First-principles data

[r2SCAN+D4] WZnO2Cl4 (Cm, #8) (remark: or more): electron effective mass in the heaviest direction = 50 mₑ